At the PBE0@PBE level, GaCs3P2 (No. 15) shows a theoretical lowest direct band-gap energy E_dir of 2.502 eV.
At the HSE06@PBE level, CdMgF4 (No. 65) (biaxially strained by +1% in the (001) plane, cell otherwise fixed) shows a theoretical lowest direct band-gap energy E_dir of 6.451 eV.
According to PBE, a two-dimensional (2D) nanosheet of Mo2S3Se has a theoretical lowest direct band-gap energy E_dir of 1.609 eV.
According to HSE06@PBE, GaAl5P6 (Pm) (on the lattice of GaAl5As6) has a theoretical lowest direct band-gap energy E_dir of 2.472 eV.
According to r2SCAN, BaSrZr2O6 (Amm2) (+3% biaxial strain in the (010) plane) has a theoretical lowest direct band-gap energy E_dir of 3.819 eV.
At the GFN1-xTB (tight binding) level, GeSi2N4 (P21/m) (+3% biaxial strain in the (001) plane) shows a theoretical lowest direct band-gap energy E_dir of 3.471 eV.
At the PBEsol level, NaCl-type barium sulfide shows a theoretical lowest direct band-gap energy E_dir of 2.128 eV. Measurements on BaS (Fm-3m) find a smallest direct gap of 3.94 eV (NaCl structure, 2 K, at X).
According to LDA, LuLaTl2S4 (No. 12) has a theoretical lowest direct band-gap energy E_dir of 1.575 eV.
At the r2SCAN level, SnBaS2 (No. 14) shows a theoretical lowest direct band-gap energy E_dir of 2.144 eV. Experiment gives it a band gap of 2.4 eV (monoclinic).
According to GFN1-xTB (tight binding), B4N3P (No. 44) has a theoretical lowest direct band-gap energy E_dir of 1.146 eV.
At the mBJ level, rock-salt CaTe (Fm-3m) (remark: doubtful) shows a theoretical lowest direct band-gap energy E_dir of 0.202 eV.
According to PBE0@PBE, NbTa2K3O9 (No. 123) (under +6.75% shear between [100] and [001]) has a theoretical lowest direct band-gap energy E_dir of 4.529 eV.
According to HSE06@PBE, a sheet of Bi2Se3 has a theoretical lowest direct band-gap energy E_dir of 1.759 eV.
According to PBE0, Al2GaIn2As5 (No. 160) has a theoretical lowest direct band-gap energy E_dir of 1.660 eV.
At the HSE06@PBE level, Mg2AsI (R3m) (-3% biaxial strain in the (0001) plane) shows a theoretical lowest direct band-gap energy E_dir of 1.534 eV.
At the HSE06 level, a two-dimensional (2D) nanosheet of SnTiS4 shows a theoretical lowest direct band-gap energy E_dir of 1.591 eV.